Simulation summary

At the transition-state theory on HSE06-D3(BJ)//r2SCAN+rVV10 level, the reaction [C6H4N3]* + MoCl5 → Cl* + [C6H4N3]MoCl4 at a full inhibitor layer of benzotriazole (bound by benzotriazole + OH* → C6H4N3* + H2O; 2.1 per nm²), less one molecule per cell, on OH-terminated amorphous SiO2 (4.1 OH nm⁻²) (1.45 nm² periodic slab, gas held at 10 Pa) (remark: not checked against measurements; from a constrained structure, not a true saddle; one patch of a glass that a learned potential made; the reference layer relaxed to a lower form; the slab has a lower form; with estimated vibrations) shows a log k (base 10, k in s⁻¹) for the surface reaction from the adsorbed state at 400 °C of -1.5.